r2SCANh run on NaZn5V5O17(SO4) (space group P1) finished: calculated band gap = 3.77 eV
HSE06 hybrid DFT run on In3Se3S (space group P-3m1) finished: calculated band gap = 0.62 eV
HSE06 hybrid DFT run on Al7Si4As7 (space group P3m1) finished: calculated band gap = 1.17 eV
HSE06 hybrid DFT run on HgZn17PdTe18 (space group Pmn21) finished: calculated band gap = 1.39 eV
HSE06 hybrid DFT run on Co5MnAu6O12 (space group C2/m) finished: calculated band gap = 1.03 eV
HSE06 hybrid DFT run on Mn2(TeO3)3 (space group P212121) finished: calculated band gap = 2.17 eV
HSE06 hybrid DFT run on Rh2Sn3S3 (space group R-3) finished: calculated band gap = 1.00 eV
r2SCAN0 run on tin dioxide (space group C2/m) finished: calculated band gap = 4.44 eV; vs experiment: SnO2 (phase not stated): band gap = 3.6 eV (macroscopic bulk)
HSE06 hybrid DFT run on SrLa2O4 (space group Fd-3m) finished: calculated band gap = 5.14 eV
DD-RSH-CAM with spin-orbit coupling run on AcWN3 (space group R3c) finished: calculated band gap = 1.55 eV
r2SCAN+U run on Y3CuO6 (space group P-1) finished: calculated band gap = 1.05 eV
HSE06 hybrid DFT run on Bi(TeO3)Cl (space group Pnma) finished: calculated band gap = 4.72 eV